First-principles data

| compound | space group | case | method | result |
|---|---|---|---|---|
| KBa₃Ag₄ | Pmm2 | - | r2SCAN+rVV10 | volume per atom 35.0 Å³ per atom |
| MnTaN2 | Cmcm | neutral N vacancy | r2SCAN meta-GGA | vacancy-induced change in total magnetic moment 0.25 μ_B |
| ordered Na₀.₅Li₀.₅ScTe₂ | P3m1 | - | HSE06 hybrid DFT | calculated Eg 0.48 eV |
| ScNiBC(111) slab | P4/nmm | - | the study of adsorption in HSE06 (starting from r2SCAN's structures) | ΔE_H* (HSE06) -0.85 eV; CO adsorption energy (HSE06) -1.64 eV; ΔE_ads(H) − ΔE_ads(CO) (HSE06) 0.79 eV |
| Y₂PdN(130) slab | Cmcm | - | DFT-LDA | E_vac − EF 3.36 eV |
| Sr₂LaAlO₅ | Ima2 | - | r2SCAN meta-GGA | total magnetic moment per atom 0.00 μB per atom |
| corundum-type Mg₄Nb₂O₉ | - | - | G0W0 with spin-orbit coupling | calculated Eg 6.06 eV |
| Ba₁₅EuNi₁₆O₃₂ | Pm | - | HSEsol | E_form -2.11 eV per atom |